We ran r²SCAN on Y2RuIrIn in #44 and found that its imaginary dielectric function ε2 (interband only) at 3 eV is 15 and its imaginary dielectric function ε2 (interband only) at 5 eV is 7.0.
When ScZrTi in #187 is calculated with r²SCAN, the imaginary dielectric function ε2 (interband only) at 0.5 eV is 30, the imaginary dielectric function ε2 (interband only) at 0.75 eV is 48, the imaginary dielectric function ε2 (interband only) at 1 eV is 37, the imaginary dielectric function ε2 (interband only) at 1.25 eV is 24, the imaginary dielectric function ε2 (interband only) at 1.5 eV is 23 and the imaginary dielectric function ε2 (interband only) at 2 eV is 27.
When BaIrSnGe in P4/nmm is calculated with r²SCAN, the imaginary dielectric function ε2 (interband only) at 3 eV is 8.5 and the imaginary dielectric function ε2 (interband only) at 5 eV is 6.1.
When Y2Cu4Ga3Ge in #115 is calculated with r²SCAN, the imaginary dielectric function ε2 (interband only) at 0.5 eV is 63, the imaginary dielectric function ε2 (interband only) at 0.75 eV is 37, the imaginary dielectric function ε2 (interband only) at 1 eV is 25, the imaginary dielectric function ε2 (interband only) at 1.25 eV is 17, the imaginary dielectric function ε2 (interband only) at 1.5 eV is 18 and the imaginary dielectric function ε2 (interband only) at 2 eV is 12.
We ran r²SCAN on YbRu2P2 in #139 and found that its imaginary dielectric function ε2 (interband only) at 3 eV is 13 and its imaginary dielectric function ε2 (interband only) at 5 eV is 8.6.
We ran r²SCAN on LaPd3Se4 in Pm-3n and found that its imaginary dielectric function ε2 (interband only) at 3 eV is 7.1 and its imaginary dielectric function ε2 (interband only) at 5 eV is 7.5.
When SrIn3Al in #107 is calculated with r²SCAN, the imaginary dielectric function ε2 (interband only) at 3 eV is 16 and the imaginary dielectric function ε2 (interband only) at 5 eV is 3.6.
We ran r²SCAN on La6Mg2CO in Fm-3m and found that its imaginary dielectric function ε2 (interband only) at 0.5 eV is 40, its imaginary dielectric function ε2 (interband only) at 0.75 eV is 16, its imaginary dielectric function ε2 (interband only) at 1 eV is 10, its imaginary dielectric function ε2 (interband only) at 1.25 eV is 18, its imaginary dielectric function ε2 (interband only) at 1.5 eV is 22 and its imaginary dielectric function ε2 (interband only) at 2 eV is 17.
We ran r²SCAN on AgAl7 in R-3m and found that its imaginary dielectric function ε2 (interband only) at 0.5 eV is 210, its imaginary dielectric function ε2 (interband only) at 0.75 eV is 145, its imaginary dielectric function ε2 (interband only) at 1 eV is 88, its imaginary dielectric function ε2 (interband only) at 1.25 eV is 61, its imaginary dielectric function ε2 (interband only) at 1.5 eV is 40 and its imaginary dielectric function ε2 (interband only) at 2 eV is 25.
When NbNiCu in Imm2 is calculated with r²SCAN, the imaginary dielectric function ε2 (interband only) at 0.5 eV is 30, the imaginary dielectric function ε2 (interband only) at 0.75 eV is 29, the imaginary dielectric function ε2 (interband only) at 1 eV is 34, the imaginary dielectric function ε2 (interband only) at 1.25 eV is 33, the imaginary dielectric function ε2 (interband only) at 1.5 eV is 33 and the imaginary dielectric function ε2 (interband only) at 2 eV is 23.
When CaPd4Si3 in P4/mmm is calculated with r²SCAN, the imaginary dielectric function ε2 (interband only) at 3 eV is 7.3 and the imaginary dielectric function ε2 (interband only) at 5 eV is 6.6.
We ran r²SCAN on B2 RuGa in Pm-3m and found that its imaginary dielectric function ε2 (interband only) at 0.5 eV is 30, its imaginary dielectric function ε2 (interband only) at 0.75 eV is 9.1, its imaginary dielectric function ε2 (interband only) at 1 eV is 4.1, its imaginary dielectric function ε2 (interband only) at 1.25 eV is 2.2, its imaginary dielectric function ε2 (interband only) at 1.5 eV is 1.6 and its imaginary dielectric function ε2 (interband only) at 2 eV is 3.6.
We ran r²SCAN on CsRu2O8 in #166 and found that its imaginary dielectric function ε2 (interband only) at 0.5 eV is 0.23, its imaginary dielectric function ε2 (interband only) at 0.75 eV is 0.00, its imaginary dielectric function ε2 (interband only) at 1 eV is 0.00, its imaginary dielectric function ε2 (interband only) at 1.25 eV is 0.00, its imaginary dielectric function ε2 (interband only) at 1.5 eV is 0.00 and its imaginary dielectric function ε2 (interband only) at 2 eV is 0.00.
We ran r²SCAN on Heusler ScCu2Ga in Fm-3m and found that its imaginary dielectric function ε2 (interband only) at 3 eV is 11 and its imaginary dielectric function ε2 (interband only) at 5 eV is 10.
We ran r²SCAN on TbNi10Si2 in #129 and found that its imaginary dielectric function ε2 (interband only) at 0.5 eV is 91, its imaginary dielectric function ε2 (interband only) at 0.75 eV is 65, its imaginary dielectric function ε2 (interband only) at 1 eV is 46, its imaginary dielectric function ε2 (interband only) at 1.25 eV is 34, its imaginary dielectric function ε2 (interband only) at 1.5 eV is 28 and its imaginary dielectric function ε2 (interband only) at 2 eV is 23.
We ran r²SCAN on SrNiPdP2 in #119 and found that its imaginary dielectric function ε2 (interband only) at 3 eV is 8.6 and its imaginary dielectric function ε2 (interband only) at 5 eV is 5.6.